We ran GGA-PBEsol on NbPd6Sn in P4/mmm and found that its electronic DOS in a window of about ±0.4 eV centered on the Fermi energy is 0.545 states/eV per atom.